Calculated properties

Formula & Symmetry & System & Theory & Smallest direct quasiparticle gap from G0W0 on top of r2SCAN [eV] & Lowest direct bandgap relative to the fundamental bandgap (one-shot GW from r2SCAN) [eV] \\
\hline
zirconium germanate (ZrGeO4) & I41/a, tetragonal & start: r²SCAN & G0W0@r2SCAN & 6.52 & 0.14 \\
HgMg2Se3 & Cc, monoclinic & start: r²SCAN & G0W0@r2SCAN & 2.74 & 0.00 \\
Ga2InAs3 & Cc, monoclinic & start: r²SCAN & G0W0@r2SCAN & 1.02 & 0.00 \\
Sr2Na3SbO6 & C2/m, monoclinic & start: r²SCAN & G0W0@r2SCAN & 4.95 & 0.03 \\
ordered MgTe0.2Se0.8 & I-4m2, tetragonal & start: r²SCAN & G0W0@r2SCAN & 3.86 & 0.17 \\
Cd2BeO3 & Cmc21 & start: r²SCAN & G0W0@r2SCAN & 2.71 & 0.30 \\
ordered Mg0.5Zn0.5Te & P-4m2, tetragonal & start: r²SCAN & G0W0@r2SCAN & 3.10 & 0.00 \\
CaSc2O4 & Cmcm & start: r²SCAN & G0W0@r2SCAN & 5.52 & 0.20 \\